Compound & Space group & System & Theory & Remark & Result \\
\hline
zinc-blende ZnS & F-43m & S on Zn's site, charge +2, atom: Zn with 3 S at 2.25 to 2.26 Å, 2.9 Å from the defect & r2SCAN meta-GGA & - & Zn Bader charge q (ground state) 0.92 e; Δq_Bader(Zn) relative to the pristine bulk -0.02 e \\
ZrN (zirconium nitride) & No. 225 & sheared along [1-10] on (110) with all other stress components relaxed to a constant 2 GPa hydrostatic tension, stress and strain in excess of their hydrostatic values & r2SCAN meta-GGA & - & effective elastic constant of the slowest sound wave at shear strain γ = 10.5% 85.5 GPa \\
aqueous [Zn(C2H4NO2)3]⁻ & - & distorted octahedral, singlet, ligand bound by 3 amine N and 3 carboxyl O; ligand, in any protonation state: glycinate & B3LYP-D4/C-PCM with no outer waters & - & shortest interatomic distance from Zn to the ligand's amine N 2.149 angstrom; longest bond length from Zn to the ligand's amine N 2.169 angstrom; Zn–O(carboxy) bond length, shortest 2.159 angstrom; largest distance from Zn to a coordinated carboxyl O atom 2.168 angstrom \\
gas-phase activation of HBr by Rh(acac)(CO) to give the oxidative-addition product RhH(acac)Br(CO) & - & acac: acetylacetonate & ωB97M-V//ωB97X-D3(BJ) & this method missed its lab check on transition metals' reaction enthalpies & ΔrH(298 K) -137.9 kJ/mol; Gibbs free energy of reaction at 100 °C and 1 bar -82.9 kJ/mol; Gibbs free energy of reaction at 200 °C and 1 bar -67.7 kJ/mol; Gibbs free energy of reaction at 300 °C and 1 bar -52.7 kJ/mol; Gibbs free energy of reaction at 400 °C and 1 bar -37.7 kJ/mol \\
rhombohedral BaTiO3 & R3m & Mo on Ba's site & r²SCAN with HSE06 band edges & a charge may not be stable; such peaks were too low in GaN & free-to-bound emission peak (radiative hole capture, initial q = +3) 1.18 eV \\
TiSi (titanium monosilicide) & No. 62 & free-standing [001] nanowire (d = 1.06 nm), 30 atoms/cell, cell formula Ti15Si15 & PBEsol on rescaled r²SCAN geometries & - & electronic density of states at the Fermi energy, N(EF) 0.923 states/(eV atom) \\
GaSb(110) clean surface & - & reaction Si2H6(g) → SiH3* + SiH3* (dissociative adsorption; SiH3 goes to the Sb atom and SiH3 to the Ga atom) at two bonded surface atoms (bare Ga and bare Sb), 1.58 nm² slab cell & transition-state theory on r²SCAN+rVV10 & this method missed its lab check on barriers & log₁₀ of the rate of crossing the barrier from the gas, per free site, in s⁻¹, at p = 1 Torr and T = 400 °C -5.8; log₁₀ of the rate of crossing the barrier from the gas, per free site, in s⁻¹, at p = 1 Torr and T = 550 °C -4.3; log₁₀ of the rate of crossing the barrier from the gas, per free site, in s⁻¹, at p = 1 Torr and T = 700 °C -3.3; log10 of the surface reaction rate constant in s⁻¹, starting from the adsorbed state, at 400 °C 1.0; log10 of the surface reaction rate constant in s⁻¹, starting from the adsorbed state, at 550 °C 3.1; log10 of the surface reaction rate constant in s⁻¹, starting from the adsorbed state, at 700 °C 4.5 \\
Ti2N (dititanium nitride) & No. 136 & rhodium-on-nitrogen substitution, chemical potentials bounded by the elemental phases or spontaneous vacancy formation, competing compounds not considered & optB86b-vdW on r²SCAN geometries & not checked against measurements & defect formation energy of dissolved Rh, Ti-rich chemical potentials, bulk Rh reference 2.59 eV; defect formation energy of dissolved Rh, N-rich chemical potentials, bulk Rh reference 6.94 eV \\